DFT results

compound	space group	system	functional	remark	result
hexagonal AlCuY	P-62m	-	AM05	doubtful: it includes the strain energy of another functional's geometry	ΔH<sub>f</sub> -0.44 eV per atom
monoclinic RuSc<sub>2</sub>LiO<sub>6</sub>	P2<sub>1</sub>/c	Ti<sub>Sc</sub>, 1 of 8 replaced	DFT (PBEsol)	not the ground state	substitution energy E<sub>sub</sub> 0.58 eV
trigonal SnLiRbF<sub>6</sub>	P312	(11-20) facet, 8.1-Å-thick slab	SevenNet-l3i5 (machine-learned potential)	-	surface energy 0.65 J/m^2
tetragonal Sn<sub>2</sub>Pb<sub>2</sub>Te<sub>3</sub>S	P4/mmm	-	MS1	-	average volume per atom 31.3 Å3/atom
Ru3Co3Ni2Al4	P2/m	(100) surface, 18.2 Å film	SevenNet-l3i5 (machine-learned potential)	-	surface energy 2.08 J/m^2
Y2PtSi3	Fmmm	La substituting for Y (next to 4 Pt and 8 Si), 1 in 8	DFT (r2SCAN)	-	DOS near E<sub>F</sub> (about ±0.4 eV) 0.342 states/eV per atom
Heusler GaMnCo<sub>2</sub>	-	Ru<sub>Ga</sub>, 1 of 8 replaced	DFT (r2SCAN)	-	substitution energy E<sub>sub</sub> 0.87 eV
rhombohedral Pt<sub>6</sub>Ba<sub>2</sub>GeAs	R-3m	-	DFT (r2SCAN)	-	DOS near E<sub>F</sub> (about ±0.2 eV) 0.399 states/eV per atom
tetragonal VTlK<sub>2</sub>Se<sub>4</sub>	I-42m	(100) facet, 7.8-Å-thick slab	revTPSS	-	ionization potential (IP) 5.57 eV
cubic ZnRhSb	F-43m	Si<sub>Sb</sub>, 1 of 8 replaced	rev-vdW-DF2	doubtful: it includes the strain energy of another functional's geometry	substitution energy E<sub>sub</sub> 0.09 eV
CoNiCu2	P-6m2	(11-20) surface, 4.9 Å film	HISS	-	theoretical E<sub>g</sub> 0.00 eV
Ba2HfFeO6	Fm-3m	neutral Ba vacancy, 30-atom cell	DFT (r2SCAN)	-	mean outward NN displacement Δr around the defect 0.035 angstrom; maximum host-atom displacement 0.116 angstrom
orthorhombic Zr<sub>2</sub>PbBaO<sub>6</sub>	Imm2	-	DFT (PBEsol)	-	direction-averaged hole mass m<sub>h</sub> (harmonic mean) 1.179 mₑ; maximum phonon frequency at Γ (simulation cell) 788.9 1/cm
trigonal Pb<sub>3</sub>Se<sub>2</sub>Te	P-3m1	(11-20) facet, 8.8-Å-thick slab	hybrid DFT (HSE06)	-	theoretical E<sub>g</sub> 1.64 eV
tetragonal Al<sub>4</sub>Ni<sub>2</sub>PtCo	P4mm	(110) facet, 4.1-Å-thick slab	DFT (PBEsol)	doubtful	DOS near E<sub>F</sub> (about ±0.2 eV) 0.854 states/eV per atom; spin polarization around the Fermi energy -18.75 %
orthorhombic HgMg<sub>2</sub>S<sub>3</sub>	Fdd2	(010) facet, 6.1-Å-thick slab	DFT (PBEsol)	-	ionization potential (IP) 6.12 eV
monoclinic PtHf<sub>2</sub>S<sub>2</sub>Se<sub>4</sub>	Cm	-	r²SCAN+D3(BJ)	-	volumetric mass density 7.412 g/cc; average nearest-neighbour interatomic distance 2.512 angstrom; a 13.80 angstrom; b lattice parameter 3.679 angstrom; c lattice constant 8.612 angstrom; conventional-cell β 107.3 deg
rhombohedral Ir<sub>3</sub>Ca<sub>2</sub>Si	R-3m	neutral V<sub>Ca</sub>, 24-site supercell, all Δμ = 0 relative to the elemental phases	r²SCAN+rVV10	-	formation energy 3.24 eV
CaMnCl4	-	Al dopant on a Mn site in a sheet, substitution level 1/6	DFT (r2SCAN)	-	theoretical maximum gap around the Fermi energy 3.023 eV; theoretical energy gap between occupied and unoccupied states 0.030 eV
PbGaBO4	Pnma	Ge substituting for Ga, 1 in 4	MACE-MPA-0 (machine-learned potential)	-	substitution energy E<sub>sub</sub> 1.02 eV
orthorhombic B<sub>2</sub>NP	Pmn2<sub>1</sub>	-	hybrid DFT (HSE06)	-	theoretical maximum gap around the Fermi energy 1.097 eV; theoretical energy gap between occupied and unoccupied states 1.097 eV
monoclinic AuPd<sub>3</sub>V<sub>4</sub>Ti<sub>8</sub>	Cm	-	DFT (r2SCAN)	-	volumetric mass density 7.507 g/cc; average nearest-neighbour interatomic distance 2.535 angstrom; a 9.890 angstrom; b lattice parameter 9.962 angstrom; c lattice constant 6.991 angstrom; conventional-cell β 134.9 deg
trigonal Ca<sub>2</sub>H<sub>3</sub>Br	P-3m1	-	hybrid DFT (HSE06)	-	ΔH<sub>f</sub> -1.02 eV per atom
Zr3S3Se2Te	P3m1	-	optB88-vdW	doubtful: it includes the strain energy of another functional's geometry	ΔH<sub>f</sub> -1.55 eV per atom